DFT results

According to r2SCAN+rVV10, acetic acid adsorbed on Ge(100)-(2×1), with one H on each dimer atom (0.78 intact molecules per nm²) has a net QTAIM charge of the adsorbate of -0.03 e and a vacuum energy level shift on adsorption of -0.37 eV. According to BEEF-vdW on rev-vdW-DF2 geometries, an ordered monolayer of the amine C8H19N (R-NH2 → RNH2*, R = octyl) on pristine m-WO3(001) (surface density 1.84 molecules per nm², 1 in each cell) (remark: this kind of calculation missed its lab check; such changes were mostly too negative) has a coating-induced work function change Δφ from the vacuum level shift under flat-band conditions of -1.25 eV. At the ωB97M-V/C-PCM//B3LYP-D4 with no outer waters level, the aqueous ligand substitution [MoO2(OH)2(H2O)] + C3H4O4 → [MoO2(C3H3O4)(OH)(H2O)] + H2O (ligand, in any protonation state: malonate) (remark: not checked against measurements, and ωB97M-V/SMD's mean absolute error on binding constants is 8.1 log units) shows a logarithm of the equilibrium constant (log_10 K) at 25 °C of 1.4. At the RPBE//rev-vdW-DF2 level, the reaction Ni(CH3CH(CH3)NCHCNCH(CH3)CH3)* → Ni* + CH3CH(CH3)NCHCNCH(CH3)CH3* on Si-terminated NiSi2(111) (remark: no saddle, as the path falls straight to the products) shows an E_a along the proposed path (from the adsorbed reactant) of 0.81 eV. According to transition-state theory on optB88-vdW//r2SCAN+rVV10 (no better than guessing on published processes), the initial uptake of dicarbonyl(methylcyclopentadienyl)(nitrosyl)molybdenum with no inhibitor on bare Mo(110) as against amorphous SiO2 with 4.1 × 10¹⁴ OH/cm² (10 Pa precursor partial pressure) (remark: r2SCAN+rVV10 missed its lab check on sticking probabilities; first steps on ideal surfaces, not a film's selectivity; one patch of a glass that a learned potential made; the limits are for a further step that takes 1 s or no time; the slab has a lower form; this approach missed its lab check on selectivity; uptake on Mo(110) may be too high) has a lower limit of log10 r_uptake(Mo(110)) − log10 r_uptake(SiO2) at 150 °C of 0.0 and an upper limit of the common logarithm of the uptake rate on Mo(110) divided by that on SiO2, 150 °C of 11.1. According to r2SCAN+rVV10, Te substituting for S in free-standing monolayer 1T-HfS2 (remark: a lower bound, as the guest's own compounds aren't counted; not checked against measurements) has a neutral-state formation energy at Hf-rich chemical potentials, with solid tellurium as the Te source of -1.27 eV and a neutral-state formation energy at S-rich chemical potentials, with solid tellurium as the Te source of 1.33 eV. At the r2SCAN+rVV10//rev-vdW-DF2 level, the reaction Ni(CO)4(g) + Al(CH3)3(g) → NiAl(s) + 3/2 C2H6(g) + 4 CO(g) (remark: this method missed its lab check, putting depositions too far uphill) shows a ΔE_rxn (electronic) of 0.65 eV, a Gibbs free energy of reaction at 200 °C and 1 bar partial pressure of each gas of -1.34 eV, a Gibbs free energy of reaction at 300 °C and 1 bar partial pressure of each gas of -1.73 eV and a Gibbs free energy of reaction at 400 °C and 1 bar partial pressure of each gas of -2.12 eV. According to PBEsol, Pca2₁ Hf0.5Zr0.5O2 with Ga on 12.5% and Nb on 12.5% of the cation sites (no applied stress, one quasirandom Hf12Zr12Ga4Nb4O64 supercell, single-domain homogeneous reversal by way of the T phase (P4_2/nmc)) (remark: the same calculation in r2SCAN+rVV10 missed its lab check; the tetragonal structure is distorted; real films switch at far lower fields) has a forward-switching intrinsic E_c, from the steepest gradient of the energy–polarization path of 5.8 MV/cm and an intrinsic E_c from the steepest slope of the path (backward) of 18.7 MV/cm. At the RPBE//rev-vdW-DF2 level, an overlayer of NH on Si-terminated Mo5Si3(110) (simulation cell of 1.01 nm² in the surface plane) (remark: not checked against measurements; the surface itself rearranges; at best metastable in rev-vdW-DF2; lies above a mixture of thinner and denser layers in rev-vdW-DF2) shows a mean formation energy per adsorbate at 17.9 per nm², against NH3(g) and H2(g) of 0.57 eV. At the PBE0-D3(BJ)/SMD//B3LYP-D4 level, the aqueous cleavage of the Ge-Si bond of GeH2(SiH3)-SiH3 (a cluster model of SiGe) by OH⁻ with N(CH3)4⁺ (3 further explicit waters, etchant at 1 mol/L, its parts already together, direct path with no adduct) (remark: this method missed its lab check; the change with temperature is unreliable; ωB97M-V's barriers for Ge and SiGe are far above those from measured etch rates) shows a log10 of the Eyring rate constant per bond (s⁻¹) at 80 °C and 1 M preassociated etchant of -5.1. At the r2SCAN level, N impurity at the Σ9 (221)[1-10] symmetric tilt grain boundary in face-centered cubic Ir (Γ = 1/0.89 atoms/nm²) (remark: not checked against measurements) shows an E(solute at its most stable site on either fracture surface) − E(solute on an interstitial site in bulk Ir) of -3.46 eV. At the PBE0-D3(BJ) level, gaseous Zr(NMe2) (remark: a ground state's spin is unsure) shows an energy of the quartet relative to the doublet of -1.0 kJ/mol. According to r2SCAN, an O atom (bonded to 1 In, 1 Ga and 2 Zn; to 1 In, 1 Ga and 1 Zn without the defect; 2.92 Å from the defect) at an O vacancy holding one H (charge +1; as H on metal; the missing O was bonded to 1 In, 1 Ga and 2 Zn; nearest metals Zn at 1.7 Å, Zn at 1.8 Å, Ga at 2.1 Å, In at 3.0 Å and Zn at 3.2 Å) in amorphous InGaZnO4 cooled from the melt at 3 K/ps (remark: not checked against measurements; a learned potential made the glass; includes a lasting rearrangement of the glass; without the cell's charged background, about 0.2 eV higher per unit of positive charge; with the core hole its sign may differ) has an O 1s BE shift (initial state only) vs. mean O BE of the defect-free film of 0.62 eV and a defect-induced initial-state shift in the O 1s binding energy of the same atom of 0.34 eV. At the r2SCAN on r2SCAN+rVV10 geometries level, a surface Co atom (bonded to 9 Co, and to Cl of the adsorbate; 0.1 Å above the adsorbate-free surface's top heavy atom; one of 6 alike) beside intact adsorbed MoCl5 on bare Co(0001) (coverage 1.19 per nm²) (remark: at best metastable, as a reacted form is lower) shows a ground-state q_Bader(Co) of 0.10 e, a Bader charge of Co with the core hole (hole charge included) of -0.01 e, a ground-state μ_spin(Co) of 1.88 μB, a local spin moment m_s(Co) with the core hole present of 0.52 μB and a CLS_max − CLS_min for Co 2p3/2 over like atoms (initial state) of 0.07 eV. According to r2SCAN ΔSCF on r2SCAN+rVV10 geometries, an O atom (in O2; bonded to O, and to As of the surface) of reacted O3 (split into O2 (on As and Ga) and O (on Ga)) on bare GaAs(110) (coverage 0.74 per nm²) (remark: its lab check passed, but had no case like this; other products may be lower; less sure, as electrons probably drifted into a level that the hole pulls down) has an O 1s BE (vs. E_vac of the adsorbate-free surface, one-point calibration to experiment) of 536.55 eV. According to r2SCAN, P on Si's site next to interstitial F in zinc-blende SiGe (F-43m) (an ordered alloy, charge 0) (remark: such values missed their lab check; one k-point can split like atoms by about 0.3 eV) has an initial-state Ge 2p ΔBE referenced to the defect-free host (1 atom, distance to defect center 3.7 Å, algebraic maximum over 3 nonequivalent sites at that distance) of 0.42 eV, a Si 2p binding energy shift relative to defect-free bulk in the initial-state approximation (single atom 4.1 Å from the defect centre) of 0.07 eV, a Si 2p ΔBE (initial state, defective minus perfect crystal, 2-atom average at 4.9 Å from the defect center) of 0.10 eV, a Ge 2p binding energy shift relative to defect-free bulk in the initial-state approximation (single atom 5.0 Å from the defect centre) of -0.29 eV and a Si 2p binding energy shift relative to defect-free bulk in the initial-state approximation (single atom 5.0 Å from the defect centre) of 0.09 eV. According to ωB97X-D3(BJ), gaseous GeF2(OH)2 (name: difluorodihydroxygermane) has a Hirshfeld charge of the germanium atom of 0.69 e, a net charge on each F atom from Hirshfeld population analysis of -0.23 e and a Hirshfeld q(OH) per ligand of -0.12 e. At the r2SCAN+rVV10 level, a single F adatom on monolayer MoS2 (remark: not checked against measurements) shows an adsorption energy relative to the free atom (negative = bound) of -1.388 eV. At the B2GP-PLYP-D3(BJ)//ωB97X-D3(BJ) level, the gas-phase electron-impact dissociative ionization ReF5 + e⁻ → F⁺ + ReF4 + 2e⁻ (remark: not checked against measurements) shows an E_th (thermochemical, 0 K) of 21.43 eV. According to HSE06, Cl on O's site in amorphous In-Ga-Zn oxide (In:Ga:Zn = 3:2:1) (remark: a learned potential made the glass; not checked against measurements; some of its traps are shallow in r2SCAN, and may ionise in a larger cell) has a standard deviation over sites of the Fermi level at which charge states +1 and -1 have equal formation energy of 0.35 eV. According to HSE06 ΔSCF on r2SCAN geometries, the S_O–V_O complex in beta-gallia (C2/m, #12) (charge +2, on the O site with 4 Ga at 1.87 to 2.07 Å and the O site with 3 Ga at 1.84 to 1.94 Å, atom: S with 4 Ga at 2.23 to 2.85 Å and 4 O at 2.81 to 2.85 Å, part of the defect) (remark: such values missed their lab check, which had only other elements) has a S 2p binding energy minus that of sulfur substituting for oxygen in charge state 0 of 0.95 eV. According to RPBE + transition-state theory with r2SCAN vibrations, the V_Si defect in titanium disilicide (TiSi2) (Fddd, #70) (a < b < c) (remark: the same calculation in r2SCAN missed its lab check on diffusion in compounds) has a log₁₀ of the defect's own diffusivity parallel to a (cm²/s, not multiplied by defect concentration) at 300 °C of -6.1. At the harmonic transition-state theory on RPBE//rev-vdW-DF2 level, SiH3F(a) → SiH3(a) + F(a) on the (110) face of CsCl-prototype RuSi terminated by both Ru and Si (remark: it probably has a faster way to split) shows a log10(k_f/s⁻¹) at 200 °C of 0.9, a log10(k_f/s⁻¹) at 300 °C of 3.0, a log10(k_f/s⁻¹) at 400 °C of 4.4, a log10 of the reverse rate constant in s⁻¹ at 300 °C, per site at unit coverages of 7.6 and a common logarithm of the reaction probability per molecule striking the surface from the gas at 300 °C of -4.8. At the r2SCAN+rVV10 level, Mg-doped m-ZrO2 (P21/c), 3.12 cat% Mg, with 1.56% compensating O vacancies (ε_xx = ε_yy = +2% referred to the polar phase's (111) plane, this phase's own lowest-energy orientation, one SQS realization, Zr31MgO63) (remark: not checked against measurements) shows an energy relative to the polar orthorhombic Pca2_1 film of -9.2 meV per formula unit.